Computed values

| Crystal | System | Method | Remark | Result |
|---|---|---|---|---|
| otherwise hydrogen-covered silicon (001)-(2×1) surface with SB steps in the rebonded configuration | reaction AsH3(g) → AsH2* + H* (dissociative adsorption) at the two atoms of the upper terrace's last dimer (bare Si and bare Si), 4.73 nm² slab cell | transition-state theory on HSE06-D3(BJ)//r2SCAN+rVV10 | r2SCAN+rVV10 missed its lab check on barriers | log10 of the gas-surface reaction rate in s⁻¹ per free site at a reactant gas pressure of 1 Torr and 400 °C 4.4; log10 of the gas-surface reaction rate in s⁻¹ per free site at a reactant gas pressure of 1 Torr and 600 °C 4.0; log10 of the gas-surface reaction rate in s⁻¹ per free site at a reactant gas pressure of 1 Torr and 800 °C 3.8; log10 of the gas-surface reaction rate in s⁻¹ per free site at a reactant gas pressure of 1 Torr and 1000 °C 3.7; log10 k (s⁻¹) for barrier crossing from the adsorbed state, 400 °C 9.5; log10 k (s⁻¹) for barrier crossing from the adsorbed state, 600 °C 10.2 |
| alpha-cristobalite SiO₂ (101) surface, single silanol coverage 4.9 /nm² | reaction O-AlMe(OiPr)* + O3 → O-Al(OiPr)(OOOMe)* (oxidant's insertion; following O-H* + AlMe2(OiPr) → O-AlMe(OiPr)* + CH4; the grafted Al is bonded to one O and one OH of the surface), 1.63 nm² slab cell | transition-state theory on r2SCAN+rVV10 | not checked against measurements; a barrierless path may exist; a lower path may exist; one determinant describes ozone poorly | log10 of the gas-surface reaction rate in s⁻¹ per free site at a reactant gas pressure of 1 Torr and 100 °C 4.5; log10 of the gas-surface reaction rate in s⁻¹ per free site at a reactant gas pressure of 1 Torr and 200 °C 4.0; log10 of the gas-surface reaction rate in s⁻¹ per free site at a reactant gas pressure of 1 Torr and 300 °C 3.7; log10 of the gas-surface reaction rate in s⁻¹ per free site at a reactant gas pressure of 1 Torr and 400 °C 3.5; log10 k (s⁻¹) for barrier crossing from the adsorbed state, 100 °C 10.9; log10 k (s⁻¹) for barrier crossing from the adsorbed state, 200 °C 11.1 |
| clean Si(001)-(2×1) | reaction SiH2Cl2(g) → SiHCl2* + H* (dissociative adsorption; SiHCl2 goes to the Ge atom and H to the Si atom) at neighbouring atoms of two dimers in one row (bare Si and bare Ge), 2.36 nm² slab cell | transition-state theory on rev-vdW-DF2//r2SCAN+rVV10 | r2SCAN+rVV10 missed its lab check on barriers; the path was followed in a higher electronic state | log10 of the gas-surface reaction rate in s⁻¹ per free site at a reactant gas pressure of 1 Torr and 400 °C 1.1; log10 of the gas-surface reaction rate in s⁻¹ per free site at a reactant gas pressure of 1 Torr and 600 °C 1.2; log10 of the gas-surface reaction rate in s⁻¹ per free site at a reactant gas pressure of 1 Torr and 800 °C 1.3; log10 of the gas-surface reaction rate in s⁻¹ per free site at a reactant gas pressure of 1 Torr and 1000 °C 1.4; log10 k (s⁻¹) for barrier crossing from the adsorbed state, 400 °C 9.0; log10 k (s⁻¹) for barrier crossing from the adsorbed state, 600 °C 9.6 |
| NH₂/NH-terminated β-Si₃N₄(0001) (6.0 NH₂ nm⁻², 6.0 NH nm⁻²) | reaction N-SiCl3* + NH3 → N-SiCl2(NH2)* + HCl (co-reactant's ligand exchange; following N-H* + SiCl4 → N-SiCl3* + HCl; the grafted Si is bonded to one NH of the surface), 1.50 nm² slab cell | transition-state theory on HSE06-D3(BJ)//r2SCAN+rVV10 | r2SCAN+rVV10 missed its lab check on barriers; the products lie above the transition state | log10 of the gas-surface reaction rate in s⁻¹ per free site at a reactant gas pressure of 1 Torr and 100 °C -1.0; log10 of the gas-surface reaction rate in s⁻¹ per free site at a reactant gas pressure of 1 Torr and 200 °C -0.5; log10 of the gas-surface reaction rate in s⁻¹ per free site at a reactant gas pressure of 1 Torr and 300 °C -0.2; log10 of the gas-surface reaction rate in s⁻¹ per free site at a reactant gas pressure of 1 Torr and 400 °C 0.0; log10 k (s⁻¹) for barrier crossing from the adsorbed state, 100 °C 8.1; log10 k (s⁻¹) for barrier crossing from the adsorbed state, 200 °C 9.1 |
| H-terminated 4H-SiC(0001) with bilayer steps | reaction NH2(g) + H* → NH3(g) (abstraction by a radical) at a surface C atom at a step's edge, 2.62 nm² slab cell | transition-state theory on ωB97M-V//r2SCAN+rVV10 with a CCSD(T) cluster correction | r2SCAN+rVV10 missed its lab check on barriers | log10 of the gas-surface reaction rate in s⁻¹ per free site at a reactant gas pressure of 1 Torr and 1100 °C 2.6; log10 of the gas-surface reaction rate in s⁻¹ per free site at a reactant gas pressure of 1 Torr and 1350 °C 2.9; log10 of the gas-surface reaction rate in s⁻¹ per free site at a reactant gas pressure of 1 Torr and 1600 °C 3.1 |
| clean Ge(001)-2×1 | reaction SiHCl3(g) → SiHCl2* + Cl* (dissociative adsorption; the two halves go to the two atoms of one dimer) at whichever two nearby dimer atoms give the lowest path (bare Ge and bare Ge), 2.56 nm² cell | transition-state theory on RPBE//r2SCAN+rVV10 | r2SCAN+rVV10 missed its lab check on barriers | log10 of the gas-surface reaction rate in s⁻¹ per free site at a reactant gas pressure of 1 Torr and 300 °C -5.6; log10 of the gas-surface reaction rate in s⁻¹ per free site at a reactant gas pressure of 1 Torr and 400 °C -4.6; log10 of the gas-surface reaction rate in s⁻¹ per free site at a reactant gas pressure of 1 Torr and 500 °C -3.9 |
| fluorinated (0001)-oriented alpha-phase Al₂O₃, fluorine areal density 15.3×10¹⁴ cm⁻² | ligand transfer F* + AlCl(CH3)2 → Cl* + AlF(CH3)2, which hands Cl to a top Al atom (originally bonded to 3 O and 3 F; already with 1 Cl in place of as many F), lateral cell area of 1.37 nm² | transition-state theory on RPBE//r2SCAN+rVV10 | r2SCAN+rVV10 missed its lab check on barriers; a lower path may exist; a surface atom is also pulled from its site; the products lie above the transition state | log10 of the rate of passing over the activation barrier in s⁻¹ per available site, gas reactant at 1 Torr, 150 °C -25.7; log10 of the rate of passing over the activation barrier in s⁻¹ per available site, gas reactant at 1 Torr, 250 °C -20.8; log10 of the rate of passing over the activation barrier in s⁻¹ per available site, gas reactant at 1 Torr, 350 °C -17.5 |
| hydroxylated monoclinic HfO₂(-111) with 2.3 terminal and 2.3 bridging OH/nm² | reaction Mo(CO)6 → Mo(CO)5* + CO (neutral ligand's displacement), 1.31 nm² slab cell | transition-state theory on HSE06-D3(BJ)//r2SCAN+rVV10 | not checked against measurements; the barrier may be largely the molecule's release from another site | log10 of the gas-surface reaction rate in s⁻¹ per free site at a reactant gas pressure of 1 Torr and 100 °C -3.3; log10 of the gas-surface reaction rate in s⁻¹ per free site at a reactant gas pressure of 1 Torr and 200 °C -2.5; log10 of the gas-surface reaction rate in s⁻¹ per free site at a reactant gas pressure of 1 Torr and 300 °C -2.0; log10 of the gas-surface reaction rate in s⁻¹ per free site at a reactant gas pressure of 1 Torr and 400 °C -1.6 |